Ba3Sc2HfO9 in P-3m1, +0.5% biaxial strain in the (0001) plane
functional: vdW-DF-cx
density of states within about 0.4 eV of the Fermi level: 0.798 states/eV per atom
energy relative to the unstrained cell: 0.331 meV/atom
mean in-plane stress, positive in tension: 1.197 GPa

Zn2Cd3Te5 in #8, under biaxial strain of +0.8% in the (100) plane
functional: bond-order (force field)
energy relative to the unstrained cell: 0.933 meV/atom
mean in-plane stress, positive in tension: 0.597 GPa

Ba2Ca2AsBiS in #107
functional: HSE03
theoretical smallest direct gap: 0.871 eV

Ag2CdGeS4 in Pmn21
functional: HSE06 hybrid DFT
theoretical band gap: 1.80 eV
measured: Ag2CdGeS4 (orthorhombic, Pna2_1, Pna21): band gap 2.32 eV

PtAg4 in #166
functional: r2SCAN meta-GGA
lowest optical phonon at the zone centre (negative if imaginary): 37.35 cm⁻¹

Ir3SmB in #221, under biaxial strain of +1.5% in the (001) plane
functional: r2SCAN meta-GGA
mean in-plane stress, positive in tension: 6.223 GPa

BiLiOSe in #129
functional: SevenNet-l3i5 (machine-learned potential)
volume: 18.1 Å³ per atom

Ti5Hf3C4S2O2 in #6
functional: MACE-MPA-0 (machine-learned potential)
remark: without LO-TO splitting
top optical phonon: 608 cm⁻¹

Zn5SeTe4 in #8, under uniaxial strain of +3% in the [001] direction, other dimensions fixed
functional: mBJ
hole mass (harmonic mean over directions): 0.343 m_e

OsZr2Si2 in #12
functional: r2SCAN meta-GGA
density of states within about 0.2 eV of the Fermi level: 0.386 states/eV per atom
shear modulus (Hill average): 103.3 GPa
Young's modulus (Hill average): 259.4 GPa
Poisson's ratio (Hill average): 0.256
longitudinal speed of sound in a polycrystal: 6.137 km/s
transverse speed of sound in a polycrystal: 3.517 km/s

Y3C2 in #166, under biaxial strain of -1.6% in the (11-20) plane
functional: SevenNet-0 (machine-learned potential)
volume: 20.4 Å³ per atom

CaScAu in P-62m
functional: DFT-LDA
remark: doubtful: it includes the strain energy of another functional's geometry
energy of formation: -0.40 eV per atom

Sn2CdPb2S5 in #166, (0001) plane strained biaxially by +1%, remaining dimensions unchanged
functional: DFT (PBEsol)
energy relative to the unstrained cell: 1.560 meV/atom
mean in-plane stress, positive in tension: 1.412 GPa

InFe2Ti2 in #127
functional: TM
net moment: 0.53 μB per atom

Li2PtH6 in Fm-3m, +2% uniaxial strain along [110], other dimensions held
functional: DFT (PBEsol)
energy relative to the unstrained cell: 0.467 meV/atom
uniaxial stress, positive in tension: 1.352 GPa

Sr3LaRuZnO8 in Amm2, -0.8% biaxial strain in the (100) plane
functional: DFT (PBEsol)
theoretical band gap: 0.48 eV